Calculated properties

formula & symmetry & functional & remark & photon energy hν at the 1 per micron onset of direct absorption [eV] & calculated absorption threshold measured from the band-gap energy [eV] & photon energy hν at the 10 per micron onset of direct absorption [eV] & direct-transition absorption coefficient α(589 nm) [per μm] & ideal solar cell efficiency η (thickness L = 0.5 μm, direct absorption) [%] \\
\hline
trigonal TlPbPrBr$_{6}$ & P-31c, trigonal & r²SCAN+rVV10 shifted to the HSE06 gap & 4f levels left out & 4.42 & 0.20 & 4.64 & 0.00 & 0.0 \\
monoclinic Ra$_{2}$LaTaO$_{6}$ & C2/m, monoclinic & r²SCAN shifted to the HSE06 gap & - & 5.23 & 0.24 & 5.88 & 0.00 & 0.0 \\
rhombohedral Co$_{3}$B$_{7}$O$_{13}$I & R3c, rhombohedral & r²SCAN+U shifted to the HSE06 gap & - & 4.52 & 0.04 & 4.67 & 0.00 & 0.0 \\
trigonal KRhCdH$_{6}$ & P312, trigonal & r²SCAN shifted to the HSE06 gap & - & 4.36 & 1.11 & 5.03 & 0.00 & 0.0 \\
C13H14BrNO & P21 & r²SCAN+rVV10 shifted to the HSE06 gap & - & 4.33 & 0.00 & 4.50 & 0.00 & 0.0 \\
BaSrSeS & R3m & r²SCAN+rVV10 shifted to the HSE06 gap & - & 3.38 & 0.40 & 3.56 & 0.00 & 1.6 \\
monoclinic C$_{12}$H$_{14}$CdI$_{2}$N$_{2}$ & C2/c, monoclinic & r²SCAN+rVV10 shifted to the HSE06 gap & - & 4.66 & 0.34 & 4.75 & 0.00 & 0.0 \\
mottramite (PbCuVO$_{4}$(OH)) & - & r²SCAN shifted to the HSE06 gap & - & 3.70 & 0.02 & 3.79 & 0.00 & 0.5 \\
rhombohedral Ac$_{3}$K$_{3}$S$_{8}$U & No. 166 & r²SCAN+rVV10 shifted to the HSE06 gap & - & 2.96 & 0.09 & 4.69 & 0.00 & 2.0 \\
tetragonal Cs$_{5}$HBr$_{4}$ & I4/mmm, tetragonal & r²SCAN+rVV10 shifted to the HSE06 gap & - & 3.97 & 0.15 & 4.79 & 0.00 & 0.0 \\
orthorhombic ScCrO$_{2}$Cl$_{2}$ & Pmm2, orthorhombic & r²SCAN+U+rVV10 shifted to the HSE06 gap & - & 3.74 & 0.19 & 4.60 & 0.00 & 0.4 \\
orthorhombic Sr$_{2}$CaO$_{3}$ & Fddd, orthorhombic & r²SCAN shifted to the HSE06 gap & - & 5.03 & 0.13 & 5.34 & 0.00 & 0.0 \\
rhombohedral Ca$_{2}$LaNbO$_{6}$ & R3, rhombohedral & r²SCAN shifted to the HSE06 gap & - & 5.41 & 0.09 & 5.45 & 0.00 & 0.0 \\
monoclinic CeScO$_{3}$Cl & C2/m, monoclinic & r²SCAN shifted to the HSE06 gap & - & 3.58 & 0.02 & 3.74 & 0.00 & 0.9 \\
Zn2FeTaO6 & P21/m & r²SCAN+U shifted to the HSE06 gap & - & 3.88 & 0.12 & 3.99 & 0.00 & 0.2 \\
triclinic Ca$_{2}$B$_{2}$O$_{5}$ & P-1, triclinic & r²SCAN shifted to the HSE06 gap & - & 7.24 & 0.72 & 8.06 & 0.00 & 0.0 \\
C12H5Cl2N5O7 & P-1 & r²SCAN+rVV10 shifted to the HSE06 gap & - & 3.09 & 0.04 & 3.11 & 0.00 & 3.5 \\
monoclinic K$_{2}$Ni$_{3}$F$_{8}$ & C2/m, monoclinic & r²SCAN+U shifted to the HSE06 gap & - & 6.41 & 0.40 & 7.97 & 0.00 & 0.0 \\
rhombohedral Cs$_{4}$K$_{3}$NaBr$_{8}$ & R-3m, rhombohedral & r²SCAN+rVV10 shifted to the HSE06 gap & - & 5.44 & 0.04 & 6.23 & 0.00 & 0.0 \\
C19H16BrOP & P21 & r²SCAN+rVV10 shifted to the HSE06 gap & - & 4.15 & 0.00 & 4.17 & 0.00 & 0.0 \\
C25H28O4 & P1 & r²SCAN+rVV10 shifted to the HSE06 gap & - & 4.49 & 0.16 & 4.67 & 0.00 & 0.0 \\
monoclinic Ba$_{2}$B$_{2}$O$_{5}$ & P2$_{1}$/c, monoclinic & r²SCAN shifted to the HSE06 gap & - & 6.00 & 0.49 & 6.70 & 0.00 & 0.0 \\
synchysite-(Ce) (CaCe(CO$_{3}$)$_{2}$F) & - & r²SCAN+U shifted to the HSE06 gap & - & 5.65 & 0.94 & 8.00 & 0.00 & 0.0 \\
monoclinic FePO$_{4}$ & P2$_{1}$/c, monoclinic & r²SCAN+U shifted to the HSE06 gap & - & 4.44 & 0.01 & 4.51 & 0.00 & 0.0 \\